DFT results

| Formula | Symmetry | Method | Formation energy [eV/atom] |
|---|---|---|---|
| Na2ZnSnSTe3 | Cm | DFT-r2SCAN | -0.68 |